First-principles data

| formula | system | method | remark | result |
|---|---|---|---|---|
| TiN(001)/a-HfO2/TiN(001) (+5.2 O/nm²) | O vacancy (2.1 Å into the amorphous HfO2 from the electrode's outer plane; nearest its centre are O at 0.8 Å, Hf at 2.1 Å and Ti at 2.3 Å) in a stack | PBEsol on r2SCAN geometries | atoms' shifts narrowly missed their lab check; one small model of the interface; the stack has a lower, rebuilt form; includes a wider rearrangement of the stack; atoms move off their sites | initial-state contribution to the defect-induced O 1s binding-energy shift of an atom 3.4 Å from the defect's center 0.42 eV; defect-induced initial-state Ti 2p binding-energy shift averaged over 2 atoms 3.4 Å from the defect center 0.01 eV; change in O 1s binding energy on introducing the defect (initial-state model, single atom, lower in value of 2 kinds of site 3.5 Å from the defect centre) 0.03 eV; defect-induced initial-state O 1s binding-energy shift for one atom 3.5 Å from the defect center (higher-valued of 2 site types at that distance) 0.34 eV |
| monoclinic HfO2(001) slab supported on non-crystalline SiO2 | interstitial H (charge +1; 0.4 Å into the amorphous SiO2 from the interface; nearest its centre are H at 0.0 Å, O at 1.0 Å and O at 2.2 Å) in a stack | PBEsol on HSE06 geometries | atoms' shifts narrowly missed their lab check; one small model of the interface | initial-state contribution to the defect-induced O 1s binding-energy shift of an atom 1.0 Å from the defect's center 1.77 eV; initial-state contribution to the defect-induced O 1s binding-energy shift of an atom 2.2 Å from the defect's center 0.59 eV; initial-state contribution to the defect-induced O 1s binding-energy shift of an atom 2.4 Å from the defect's center 0.50 eV; initial-state contribution to the defect-induced O 1s binding-energy shift of an atom 2.5 Å from the defect's center 0.39 eV; initial-state contribution to the defect-induced Si 2p binding-energy shift of an atom 2.6 Å from the defect's center 0.44 eV; change in Hf 4f binding energy on introducing the defect (initial-state model, single atom, lower in value of 2 kinds of site 2.7 Å from the defect centre) 0.70 eV |
| SiO2/Si(001) (model 2) | Si dangling bond (backed by three O) (charge 0; spin moment 1 μB; 2.6 Å into the amorphous SiO2 from the interface; nearest its centre are Si at 0.0 Å, O at 1.6 Å and O at 1.6 Å) in a stack | PBEsol on HSE06 geometries | atoms' shifts narrowly missed their lab check; one small model of the interface | initial-state contribution to the defect-induced O 1s binding-energy shift of an atom 3.6 Å from the defect's center 0.01 eV; initial-state contribution to the defect-induced O 1s binding-energy shift of an atom 3.7 Å from the defect's center -0.01 eV; defect-induced initial-state O 1s binding-energy shift averaged over 2 atoms 3.9 Å from the defect center 0.00 eV; initial-state contribution to the defect-induced O 1s binding-energy shift of an atom 4.0 Å from the defect's center 0.00 eV; defect-induced initial-state O 1s binding-energy shift averaged over 2 atoms 4.1 Å from the defect center -0.01 eV |
| amorphous Al2O3 on amorphous SiO2 | interstitial H (charge -1; 0.5 Å into the amorphous Al2O3 from the interface; nearest its centre are H at 0.0 Å, Al at 1.6 Å and Al at 2.3 Å) in a stack | PBEsol on HSE06 geometries | atoms' shifts narrowly missed their lab check; one small model of the interface; includes a wider rearrangement of the stack | initial-state contribution to the defect-induced O 1s binding-energy shift of an atom 2.8 Å from the defect's center -0.77 eV; initial-state contribution to the defect-induced Si 2p binding-energy shift of an atom 2.9 Å from the defect's center -0.58 eV; initial-state contribution to the defect-induced O 1s binding-energy shift of an atom 2.9 Å from the defect's center -0.72 eV; initial-state contribution to the defect-induced O 1s binding-energy shift of an atom 3.4 Å from the defect's center -0.99 eV |
| amorphous Al2O3 on amorphous InGaZnO4 | O vacancy with added N (charge 0; spin moment 1 μB; 0.6 Å into the amorphous InGaZnO4 from the interface; nearest its centre are N at 0.0 Å, Al at 1.8 Å and Ga at 2.0 Å) in a stack | PBEsol on HSE06 geometries | atoms' shifts narrowly missed their lab check; one small model of the interface | defect-induced ΔE_B(O 1s) (initial state, averaged over 2 atoms 2.9 Å from the defect center, lower of 2 distinct values there) -0.12 eV; defect-induced initial-state O 1s binding-energy shift for one atom 2.9 Å from the defect center (higher-valued of 2 site types at that distance) -0.06 eV; initial-state contribution to the defect-induced Al 2p binding-energy shift of an atom 3.0 Å from the defect's center 0.11 eV; initial-state contribution to the defect-induced O 1s binding-energy shift of an atom 3.0 Å from the defect's center -0.25 eV; initial-state contribution to the defect-induced Al 2p binding-energy shift of an atom 3.1 Å from the defect's center 0.08 eV; initial-state contribution to the defect-induced O 1s binding-energy shift of an atom 3.1 Å from the defect's center -0.01 eV |
| SiO2 layer on the 4H-SiC(11-20) surface | C dangling bond (backed by three Si) with added F (charge 0; 0.2 Å into the 4H-SiC from the interface; nearest its centre are C at 0.7 Å, F at 0.7 Å and Si at 2.1 Å) in a stack | PBEsol on HSE06 geometries | atoms' shifts narrowly missed their lab check; one small model of the interface | initial-state contribution to the defect-induced O 1s binding-energy shift of an atom 2.9 Å from the defect's center -0.19 eV; initial-state contribution to the defect-induced C 1s binding-energy shift of an atom 3.0 Å from the defect's center 0.07 eV; initial-state contribution to the defect-induced O 1s binding-energy shift of an atom 3.1 Å from the defect's center 0.04 eV; initial-state contribution to the defect-induced C 1s binding-energy shift of an atom 3.1 Å from the defect's center 0.09 eV; initial-state contribution to the defect-induced Si 2p binding-energy shift of an atom 3.2 Å from the defect's center -0.02 eV; defect-induced initial-state C 1s binding-energy shift averaged over 2 atoms 3.2 Å from the defect center 0.05 eV |
| amorphous SiO2 on amorphous InGaZnO4 (model 2) | O vacancy with added H (charge +1; 2.8 Å into the amorphous SiO2 from the interface; nearest its centre are H at 0.0 Å, Si at 1.5 Å and O at 2.5 Å) in a stack | PBEsol on HSE06 geometries | atoms' shifts narrowly missed their lab check; one small model of the interface; atoms move off their sites | change in O 1s binding energy on introducing the defect (initial-state model, single atom, lower in value of 2 kinds of site 3.6 Å from the defect centre) 0.38 eV; defect-induced initial-state O 1s binding-energy shift for one atom 3.6 Å from the defect center (higher-valued of 2 site types at that distance) 0.50 eV; initial-state contribution to the defect-induced In 3d binding-energy shift of an atom 3.7 Å from the defect's center 0.83 eV; initial-state contribution to the defect-induced Si 2p binding-energy shift of an atom 3.8 Å from the defect's center 0.39 eV |